## iPrOH adsorbed on amorphous Si3N4 with 4.3 NH2 and 4.3 NH per nm², coverage 0.86 per nm², intact
ωB97M-V//r2SCAN+rVV10 results
remark: not checked against measurements; one small patch, and a learned potential made the glass; the surface is metastable, as it has a lower form
energy of adsorption, negative when adsorption is favorable: -0.88 eV

## HF adsorption complex on clean Pd(111), coverage 0.95 per nm², intact
r2SCAN+rVV10 results
remark: this method missed its lab check
energy of adsorption, negative when adsorption is favorable: -0.27 eV

## CoCp(CO)2 adsorbed on Si(111), with one H on each top Si atom, coverage 0.87 per nm², intact
rev-vdW-DF2//r2SCAN+rVV10 results
remark: not checked against measurements
energy of adsorption, negative when adsorption is favorable: -0.37 eV

## NMe3 adsorbed on bare Co(0001), coverage 1.19 per nm², intact
r2SCAN+rVV10 results
remark: this method missed its lab check
energy of adsorption, negative when adsorption is favorable: -1.20 eV

## SiMe3(OMe) adsorbed on Ru(0001), with a quarter layer of O in hcp hollows (2×2), coverage 0.99 per nm², intact
vdW-DF2 results
remark: not checked against measurements
energy of adsorption, negative when adsorption is favorable: -0.59 eV

## HF adsorbed on α-cristobalite SiO2(101) with 4.9 F per nm², coverage 0.61 per nm², intact
CCSD(T)-corrected RPA+rSE//r2SCAN+rVV10 results
remark: not checked against measurements
energy of adsorption, negative when adsorption is favorable: -0.18 eV

## H2O adsorbed on amorphous Al2O3 with 7.2 F per nm², coverage 0.90 per nm², intact
RPBE-D3//r2SCAN+rVV10 results
remark: not checked against measurements; one small patch, and a learned potential made the glass; the surface is metastable, as it has a lower form; a bond of the surface opens
energy of adsorption, negative when adsorption is favorable: -1.21 eV

## SiMe4 adsorbed on amorphous InGaZnO4 with 6.9 OH per nm², coverage 0.86 per nm², intact
HSE06-D3//r2SCAN+rVV10 results
remark: not checked against measurements; one small patch, and a learned potential made the glass; the surface is metastable, as it has a lower form
energy of adsorption, negative when adsorption is favorable: -0.69 eV

## adsorbed cyclo-CH2CH2CH2CH2CH2 on the (111) surface of molybdenum
r2SCAN+rVV10//rev-vdW-DF2 results
remark: the same calculation in rev-vdW-DF2 missed its lab check
Ead (negative = bound): -0.65 eV
formation energy w.r.t. CH4(g) + H2(g): 3.28 eV

## SiI4 adsorbed at the bare (101) facet of anatase-phase TiO2, coverage 0.86 per nm², intact
ωB97M-V//r2SCAN+rVV10 results
remark: not checked against measurements; at best metastable, as a reacted form is lower in r2SCAN+rVV10
energy of adsorption, negative when adsorption is favorable: -1.12 eV

## MoO2 surface species on an MoSi2(112) slab (tetragonal, Si-terminated)
r2SCAN+rVV10//rev-vdW-DF2 results
remark: the same calculation in rev-vdW-DF2 missed its lab check
Ead (negative = bound): -6.49 eV
formation energy w.r.t. Mo(s) + H2O(g) + H2(g): -2.05 eV

## H2S on 1 ML Cl-capped Ge(111) (one Cl atop each top Ge), coverage 0.80 per nm², intact
rev-vdW-DF2//r2SCAN+rVV10 results
remark: not checked against measurements
energy of adsorption, negative when adsorption is favorable: -0.14 eV

## CF3COOH adsorbed on bare W(110), coverage 0.88 per nm², intact
r2SCAN+rVV10 results
remark: this method missed its lab check
energy of adsorption, negative when adsorption is favorable: -2.50 eV

## Rh(acac)(CO)2 adsorbed on Rh(111), acac: acetylacetonate
RPBE//rev-vdW-DF2 results
remark: the same calculation in rev-vdW-DF2 missed its lab check
Ead (negative = bound): -0.67 eV
reaction energy to form it from solid rhodium and gaseous CH4, H2O and H2: 9.73 eV

## H2S adsorbed on Pt(111), with a quarter layer of O in fcc hollows (2×2), coverage 0.94 per nm², intact
vdW-DF2 results
remark: not checked against measurements
energy of adsorption, negative when adsorption is favorable: -0.71 eV

## MeSH adsorbed on bare CoSi2(111), ending in a Si-Co-Si trilayer, coverage 0.91 per nm², intact
r2SCAN+rVV10 results
remark: not checked against measurements
energy of adsorption, negative when adsorption is favorable: -1.14 eV